Ga-Zn-O in the amorphous phase (Ga:Zn at. ratio 1:1), Zn atom (bonded to 4 O; 2.44 Å from the defect) at interstitial H (charge +1; as a hydroxyl; nearest metals Ga at 2.3 Å, Zn at 2.4 Å, Zn at 2.5 Å, Ga at 2.7 Å and Ga at 2.8 Å) by LAK on r²SCAN geometries (remark: such values missed their lab check; a learned potential made the glass) → C_Q(⁶⁷Zn) 24.3 MHz
Ga-Zn-O in the amorphous phase (Ga:Zn at. ratio 1:5), Zn atom (bonded to 4 O; 2.46 Å from the defect) at an O vacancy holding two H (charge +2; as one H on metal and a hydroxyl; the missing O was bonded to 1 Ga and 3 Zn; nearest metals Ga at 1.7 Å, Zn at 2.1 Å, Zn at 2.1 Å, Zn at 2.3 Å and Zn at 3.4 Å) by LAK on r²SCAN geometries (remark: such values missed their lab check; a learned potential made the glass) → C_Q(⁶⁷Zn) -23.9 MHz
Ga-Zn-O in the amorphous phase (Ga:Zn at. ratio 1:2), Zn atom (bonded to 4 O; 3.44 Å from the defect) at an O vacancy with one H 2.6 Å away (charge -1; as H on metal; the missing O was bonded to 4 Zn; the metals nearest to the vacant site are Zn at 1.5 Å, Zn at 1.6 Å, Zn at 1.8 Å, Zn at 2.1 Å and Zn at 3.5 Å) by LAK on r²SCAN geometries (remark: such values missed their lab check; a learned potential made the glass; metals trap two of the electrons, and in HSE06 such forms are almost never as stable as charge +1) → C_Q(⁶⁷Zn) -24.0 MHz
In-Zn-O in the amorphous phase (In:Zn at. ratio 1:2), Zn atom (bonded to 4 O; 3.96 Å from the defect) at an O vacancy (charge 0; the missing O was bonded to 2 In and 1 Zn; nearest metals Zn at 1.6 Å, In at 1.7 Å, In at 1.8 Å, In at 3.3 Å and Zn at 3.6 Å) by r2SCAN (remark: such values missed their lab check; a learned potential made the glass) → C_Q(⁶⁷Zn) 33.3 MHz, asymmetry η_Q of the quadrupole coupling tensor 0.30